Simulation summary

* GeSi2N4 (space group R3m, #160): PET-OMat-S (machine-learned potential) formation energy -0.66 eV/atom
* Pb3ZrHf2O9 (space group Cm, #8): MACE-MPA-0 (machine-learned potential) formation energy -2.69 eV/atom
* AgFeAs (space group P4/nmm): MACE-MPA-0 (machine-learned potential) formation energy -0.02 eV/atom
* In2Ga3P2As3 (space group Cm, #8): PBEsol formation energy -0.27 eV/atom